Calculated properties

Si0.5Ge0.5(100)-(2×1), with one F on each dimer atom, etch step F2(g) → F (on a further Ge and a further Si) + F (on the site's neighbour Si), with the surface's Ge-Si parted (the first reaction of F2 near the Ge-Si dimer bond of (*Ge)(*Si)(*SiF)GeF), at a site with one Ge that starts bonded to F at 1.75, Si at 2.40, Si at 2.47 and Ge at 2.44 Å, 1.22 nm² cell | r²SCAN+rVV10 (remark: one random arrangement of the alloy; the saddle may be that of another motion) | scissile F–F bond length in the transition-state geometry: 1.40 Å